First-principles data

According to PBEsol, CuAgZn4Al2Se8 in Cm has a mixing energy relative to AgZn2AlSe4 and CuZn2AlSe4 in the Pm structure of 2.724 meV/atom.